Computed values

With transition-state theory on RPBE//r2SCAN+rVV10, we obtain for the reaction O-AsCl2* + H2O → O-AsCl(OH)* + HCl (co-reactant's ligand exchange; following O-H* + AsCl3 → O-AsCl2* + HCl; the grafted As is bonded to one O of the surface) on hydroxylated α-cristobalite SiO2(101) (single silanols, 4.9 OH/nm²) (1.63 nm² cell) (remark: r2SCAN+rVV10 missed its lab check on barriers; a higher saddle may lie on the way) a log10 of the rate of crossing the barrier in s⁻¹ (from the gas at 1 Torr, per free site, 100 °C) of -7.3, a log10 of the rate of crossing the barrier in s⁻¹ (from the gas at 1 Torr, per free site, 200 °C) of -5.5, a log10 of the rate of crossing the barrier in s⁻¹ (from the gas at 1 Torr, per free site, 300 °C) of -4.2, a log10 of the rate of crossing the barrier in s⁻¹ (from the gas at 1 Torr, per free site, 400 °C) of -3.3, a log10 of the rate constant of crossing the barrier in s⁻¹ (from the adsorbed state, 100 °C) of -1.3 and a log10 of the rate constant of crossing the barrier in s⁻¹ (from the adsorbed state, 200 °C) of 1.5.
Calculations on a surface Co atom (bonded to 9 Co, and to Si of the adsorbate; level with the adsorbate-free surface's top heavy atom; one of 3 alike) beside the adsorbed product of the step SiHMe3 → SiMe3* + H* on pristine Co(0001) (coverage 1.19 per nm²) with r2SCAN+rVV10 (remark: the product may have lower forms) yield a shortest bond length Co-Co of 2.42 Å, a longest bond length Co-Co of 2.48 Å and a bond length Co-Si (to the adsorbate) of 2.56 Å.
With HSE06 on r2SCAN geometries, we obtain for an O atom (bonded to 2 In, 1 Ga and 1 Zn; 2.90 Å from the defect) at an O vacancy holding two H (charge 0; as two H on metals; the missing O was bonded to 1 In, 2 Ga and 1 Zn; nearest metals Ga at 1.7 Å, Zn at 1.8 Å, In at 2.2 Å, Ga at 3.1 Å and In at 3.7 Å) in amorphous In-Ga-Zn oxide (In:Ga:Zn = 2:1:1) (remark: such values missed their lab check; a learned potential made the glass) a quadrupole coupling C_Q of ¹⁷O of 2.17 MHz.
Calculations on a Ga atom (bonded to 4 O at 1.84 to 1.86 Å) (the lower in coupling of 2 such) in amorphous Ga2O3 (defect-free, quenched sample 7) with r2SCAN (remark: such values missed their lab check; a learned potential made the glass) yield a quadrupole coupling C_Q of ⁷¹Ga of 10.7 MHz and a field-gradient asymmetry η of 0.60.
With ωB97X-D3(BJ), we obtain for the transition state of the gas-phase protolysis Ni(CH2CHCH2)Cp + CH3CH2OH → Ni(CH3CH2O)Cp + CH3CHCH2 (singlet path) (remark: spin-contaminated) a H-C distance (forming bond) of 1.36 Å and a H-C Mayer bond order (forming bond) of 0.56.
With RPBE//rev-vdW-DF2, we obtain for TiF4 adsorbed on Al-terminated Al3Ti(110) precovered with 15.0 F per nm² (1.4 nm² cell) (remark: the same calculation in rev-vdW-DF2 missed its lab check on clean surfaces; the surface itself rearranges; an adsorbed state may be short-lived; the layer has a lower arrangement that the search missed; may include a further rebuilding of the surface) an adsorption energy (negative if bound) of 0.18 eV.
Calculations on the reaction WCl5 → WCl4* + Cl* (dissociative adsorption) on bare α-Al2O3(0001) (1.37 nm² cell) with HSE06-D3(BJ)//r2SCAN+rVV10 (remark: r2SCAN+rVV10 missed its lab check on barriers) yield an activation barrier (from the adsorbed state) of 0.13 eV, a transition-state energy (relative to the separated reactants) of -3.14 eV and a reverse barrier of 0.35 eV.
Calculations on NaCl-type CaO with 1 Sr substituted for Ca per 16 formula units (stress-free) with LDA (remark: not checked against measurements) yield an energy relative to 0.937 rock-salt CaO + 0.063 rock-salt SrO of 18.4 meV per formula unit.
Calculations on CH3NCH2 adsorbed on the Si-terminated NbSi2(10-12) surface precovered with 13.7 Si atoms/nm² (1.53 nm² cell) with RPBE//rev-vdW-DF2 (remark: the same calculation in rev-vdW-DF2 missed its lab check on clean surfaces; the surface itself rearranges; the layer rearranges into a lower form than its reference) yield an adsorption energy (negative if bound) of -0.96 eV and a change in adsorption energy from the clean surface (positive if weaker) of -0.09 eV.
With r2SCAN, we obtain for one additional N atom incorporated in an amorphous Ti35Al15N50 matrix (in one cell, at the highest saddle of the easiest endless path, with nearby atoms Al 1.87, Ti 1.87, Ti 2.30, Ti 2.36 Å away) (remark: a learned potential made the glass; no mode is imaginary here, as the unstable one also moves the host) a vibrational frequency of N in the fixed host (lowest of three modes) of 126 cm⁻¹, a vibrational frequency of N in the fixed host (middle of three modes) of 458 cm⁻¹ and a vibrational frequency of N in the fixed host (highest of three modes) of 719 cm⁻¹.
Calculations on the La–W complex (LaZr–WHf) in ordered Hf0.5Zr0.5O2 [Pc, #7] (polar orthorhombic phase, Hf and Zr in alternate (001) planes, charge 0, spin 1/2, about C1 symmetry, nucleus: O with 1 W at 1.98 Å, 2 Zr at 2.15 to 2.27 Å and 1 Hf at 2.38 Å, 1.98 Å from the atom with the most spin) with r2SCAN on HSE06 geometries (remark: in a test radical the isotropic part was over 25% off the all-electron value) yield an isotropic ¹⁷O hyperfine coupling a of -1.61 MHz and an axial ¹⁷O hyperfine coupling b (A∥ = a + 2b) of -4.41 MHz.
With G0W0@ωB97X-D3(BJ)//ωB97X-D3(BJ), we obtain for gaseous InMe2(vinyl) (name: dimethyl(vinyl)indium) a binding energy of occupied level 1 (counted from the highest, with levels of like energy grouped) of 9.4 eV.
With G0W0@ωB97X-D3(BJ)//ωB97X-D3(BJ), we obtain for gaseous Zn(SiMe3) (name: (trimethylsilyl)zinc) (remark: not checked against measurements) a binding energy of occupied level 13 (counted from the highest, with levels of like energy grouped) of 22.9 eV.
Calculations on the reaction Al(HCOO)2* + F* + HCOOH(g) → Al(HCOO)3* + HF(g) at a top Al atom (originally bonded to 5 F) on α-AlF3(11-20) (1.39 nm² cell) with HSE06-D3(BJ)//r2SCAN+rVV10 (remark: not checked against measurements; a state may be metastable) yield a reaction energy of the ligand's uptake of -0.13 eV.
Calculations on a surface In atom (bonded to 4 O, and to 2 F of the adsorbate; 1.2 Å below the adsorbate-free surface's top heavy atom) beside reacted F2 (split into 2 × F (on In)) on bare bixbyite In2O3(111) (coverage 0.56 per nm²) with r2SCAN on r2SCAN+rVV10 geometries (remark: other products may be lower) yield a Bader charge of In (ground state) of 2.00 e and a Bader charge of In (with the core hole, counting its charge) of 2.42 e.
Calculations on polar orthorhombic (Pca21) ZrO2 with N on 3.12% of the anion sites and compensating vacancies on 1.56% of the O sites ((001) film at -2% biaxial strain, Zr32O61N2 cell, uniform polarization reversal with oxygen crossing the cation planes, through Pbcm) with r2SCAN+rVV10 yield a volume per cation site (at the transition state) of 32.97 Å³ and a calculated band gap (at the transition state) of 3.28 eV.
Calculations on an ordered monolayer of the carboxylic acid C11H5F17O2 (R-COOH → RCOO* + ½ H2, R = 1H,1H,2H,2H-perfluorodecyl) on bare Al(111) (2.9 molecules per nm², 1 per cell) with BEEF-vdW on rev-vdW-DF2 geometries (remark: not checked against measurements; a thicker slab binds a little more weakly) yield a reaction energy per molecule (from the uncoated surface and the gas, negative if favourable) of -2.48 eV.
With one-shot HSE06 on r2SCAN+rVV10 orbitals and geometries, we obtain for a free-standing Hf0.5Zr0.5O2 slab (parent phase: monoclinic P21/c, orientation: (001), cation layers: 6) (Hf and Zr in alternate planes, 2×1 cell, bare, doped with 1 La for Hf and 1 F for O per 53 Å² cell, dopants in the middle layers) (remark: not checked against measurements; the k-mesh can miss a band edge) an ionisation energy (face with the higher vacuum level before doping) of 8.56 eV, an ionisation energy (face with the lower vacuum level before doping) of 8.12 eV, an electron affinity (face with the higher vacuum level before doping) of 3.32 eV, an electron affinity (face with the lower vacuum level before doping) of 2.88 eV and a calculated band gap (counting any surface states) of 5.24 eV.
With RPBE on rescaled rev-vdW-DF2 geometries, we obtain for the TiSi(210) slab with one Mg atom substituted at the Si site 5.0 Å below its Si/Ti-terminated surface (axes b < c < a) (remark: the same calculation in rev-vdW-DF2 missed its lab check on pure metals) a substitution energy (Mg taken from solid Mg, Si returned to solid Si) of 2.61 eV.
Calculations on an O atom (bonded to 2 In and 1 Ga; to 2 In, 1 Ga and 1 Zn without the defect; 3.51 Å from the defect) at interstitial H (charge +1; as a hydroxyl; nearest metals Zn at 2.4 Å, Ga at 2.5 Å, Zn at 2.5 Å, In at 2.9 Å and In at 3.1 Å) in non-crystalline In–Ga–Zn oxide with [In]:[Ga]:[Zn] = 3:2:1 with r2SCAN (remark: not checked against measurements; a learned potential made the glass; without the cell's charged background, about 0.2 eV higher per unit of positive charge; with the core hole its sign may differ) yield an initial-state O 1s binding-energy shift (relative to its element's mean in the defect-free film) of -0.23 eV and an initial-state O 1s binding-energy shift (relative to the same atom without the defect) of -0.32 eV.
With PBEsol ΔSCF on r2SCAN+rVV10 geometries, we obtain for a Cl atom (bonded to Si; one of 2 alike) of intact adsorbed SiCl4 on hydroxylated anatase TiO2(001), with 4.7 terminal OH per nm² (coverage 0.78 per nm²) (remark: not checked against measurements; the real surface's full reconstruction is left out) a core-level Cl 2p3/2 binding-energy shift (relative to Cl bonded to Si in gaseous SiCl4) of -1.70 eV.
With r2SCAN, we obtain for Ge-doped InAlP2 (P-4m2, 6.25% of Al sites substituted, 6.8×10²⁰ cm⁻³) (ordered alloy, periodic array of neutral dopants, at the undoped r2SCAN lattice, site symmetry -42m) (remark: not checked against measurements) a mean nearest-neighbor distance of Ge of 2.462 Å, a displacement of Ge from the lattice site of 0.00 Å, a magnetic moment per dopant of 0.96 μB and a mean nearest-neighbor distance of the replaced atom in the undoped host of 2.389 Å.
With r2SCAN on HSE06 geometries, we obtain for the Zr–vacancy complex (ZrLa–VO) in hexagonal La2O3 (charge -2, spin 3/2, on the O site with 4 La at a mean 2.39 Å, about C3v symmetry, nucleus: O with 5 La at 2.44 to 2.80 Å, 5.24 Å from the atom with the most spin, mean of 3 alike) (remark: in a test radical the isotropic part was over 25% off the all-electron value) an isotropic ¹⁷O hyperfine coupling a of 1.04 MHz and an axial ¹⁷O hyperfine coupling b (A∥ = a + 2b) of 0.20 MHz.
Calculations on atomic C adsorbed on Ir(111) precovered with 9.7 O per nm² (1.03 nm² cell) with rev-vdW-DF2 (remark: the layer rearranges into a higher form than its reference, and a lower one may exist; the search may have missed a lower arrangement of the layer) yield a shortest bond from adsorbate C to surface Ir of 1.91 Å.
Calculations on gaseous HfOI (name: iodooxohafnium) with G0W0@ωB97X-D3(BJ)//ωB97X-D3(BJ) (remark: not checked against measurements) yield a binding energy of occupied level 1 (counted from the highest, with levels of like energy grouped) of 7.7 eV, a binding energy of occupied level 2 (counted from the highest, with levels of like energy grouped) of 9.9 eV, a binding energy of occupied level 3 (counted from the highest, with levels of like energy grouped) of 10.2 eV, a binding energy of occupied level 4 (counted from the highest, with levels of like energy grouped) of 11.1 eV, a binding energy of occupied level 5 (counted from the highest, with levels of like energy grouped) of 11.5 eV and a binding energy of occupied level 6 (counted from the highest, with levels of like energy grouped) of 11.5 eV.
With binary-encounter-Bethe (BEB) theory on G0W0 levels//ωB97X-D3(BJ), we obtain for gaseous Ru(MeCp) (name: (methylcyclopentadienyl)ruthenium) (remark: not checked against measurements) a total electron-impact ionization cross section at 8 eV of 1.11 Å², a total electron-impact ionization cross section at 10 eV of 2.81 Å², a total electron-impact ionization cross section at 12 eV of 4.65 Å², a total electron-impact ionization cross section at 15 eV of 7.74 Å², a total electron-impact ionization cross section at 20 eV of 12.8 Å² and a total electron-impact ionization cross section at 30 eV of 19.4 Å².
Calculations on N on O's site near the interface of amorphous SiO2 on amorphous InGaZnO4 (2.5 Å into the amorphous InGaZnO4 from interface 1, at a site bonded to 1 Ga + 1 In + 1 Zn) with HISS (remark: one site in one model; a metastable level in HSE06; a nearby site is lower; a lower state of another sort isn't counted; includes a wider rearrangement of the stack; not converged with the cell's size; the same calculation in HSE06 missed its lab check) yield a transition level above valence band of amorphous InGaZnO4 (+3/+2) of 1.59 eV.
With r2SCAN+rVV10//rev-vdW-DF2, we obtain for the reaction SiH2I2* → SiH2I* + I* on Si-terminated IrSi(011) (axes b < a < c) precovered with 7.6 Si per nm² (1.57 nm² cell) (remark: the same calculation in rev-vdW-DF2 missed its lab check on clean surfaces' barriers; the surface itself rearranges; DFT didn't follow the whole path) a reverse activation barrier from the separately adsorbed products of 1.39 eV.
Calculations on an ordered monolayer of the phosphonic acid C6H7O3P (R-PO(OH)2 → RPO3H* + ½ H2, R = phenyl) on pristine Ni(111) (3.85 molecules per nm², 2 per cell) with BEEF-vdW on rev-vdW-DF2 geometries (remark: not checked against measurements) yield a reaction energy per molecule (from the uncoated surface and the gas, negative if favourable) of -1.29 eV and a work function of the uncoated surface of 5.28 eV.
Calculations on the ligand transfer F* + SiHCl(CH3)2 → Cl* + SiHF(CH3)2, which hands Cl to a top Y atom (originally bonded to 3 O and 3 F) on F-terminated bixbyite Y2O3(111) (3.1 F nm⁻²) (1.94 nm² cell) with r2SCAN+rVV10 (remark: not checked against measurements) yield a reaction energy (from the separated reactants to the separated products) of -0.40 eV, a reaction energy (from the separated reactants to the adsorbed products, before desorption) of -1.21 eV and a desorption energy of the gaseous product of 0.82 eV.
With r2SCAN on HSE06 geometries, we obtain for the S–S complex (SO–SO) in zinc oxide (ZnO) (charge +1, spin 1/2, about Cs symmetry, nucleus: O with 4 Zn at 1.93 to 1.99 Å, 3.36 Å from the atom with the most spin, mean of 4 alike) (remark: this charge is never the stable one) a quadrupole coupling eQVzz/h of ¹⁷O of -0.64 MHz and a net spin on the atom (in its Voronoi cell) of 0.014 electrons.
With DD-PBE0 on HSE06 geometries, we obtain for a Pd-for-Hf substitution (PdHf) in monoclinic HfO2 [P21/c, #14] (charge -3, spin 1/2, about C1 symmetry, nucleus: O with 3 Hf at 2.11 to 2.16 Å and 1 Pd at 2.26 Å, 2.26 Å from the atom with the most spin) an isotropic ¹⁷O hyperfine coupling a of -54.2 MHz, an axial ¹⁷O hyperfine coupling b (A∥ = a + 2b) of -12.1 MHz, a quadrupole coupling eQVzz/h of ¹⁷O of 1.33 MHz and a net spin on the atom (in its Voronoi cell) of 0.071 electrons.